First-principles data

crystal  space group  system  method  remark  result
Zr₂Nb₅C₃  #166  -  PBEsol  -  DOS within ~0.4 eV of EF 0.780 states/eV per atom
Sc₃As₂S (101̄0)  #164  6.5 Å thin film  PBEsol  -  work function Φ 3.69 eV
BiSb5Se6Te3  P1  neutral Sb-on-Te antisite (next to 2 Bi and 4 Sb), 30-atom cell, from the pure elements  LAK  doubtful: it includes the strain energy of another functional's geometry  E_form 0.80 eV
YPd2Si  P63/mmc  (10-10) surface, 7.3 Å film  AM05  -  work function Φ 3.24 eV